{"formula": "bixbyite-phase In2O3(111) after hydroxylation, with 3.4 OH/nm² in bridging positions", "case": "surface In atom (bonded to 5 O, and to N of the adsorbate; 1.5 Å below the adsorbate-free surface's top heavy atom) beside the adsorbed product of the step O-H* + Ta(NMe2)5 → O-Ta(NMe2)4* + HNMe2, surface coverage 0.56 nm⁻²", "xc": "HSE06 ΔSCF on r2SCAN+rVV10 geometries", "remark": "its lab check passed, but had no case like this; the product may have lower forms", "In 3d5/2 chemical shift referenced to the substrate's own In 3d5/2 line [eV]": 0.15}